Computed values

rev-vdW-DF2//r2SCAN+rVV10 run on bare W(110), reaction MoCl5 → MoCl4* + Cl* at a full inhibitor layer of phenol (bound by phenol → C6H5O* + ½ H2; 2.7 per nm²), less one molecule per cell,, 1.48 nm² cell (remark: not checked against measurements) finished: TS energy relative to separated reactants = -3.99 eV, energy barrier with respect to the adsorbed state = 0.13 eV, transition-state energy difference between the inhibited and uninhibited surfaces (inhibited − uninhibited, each at its best site) = 2.14 eV, ΔE_rxn (separated reactants → adsorbed products) = -4.79 eV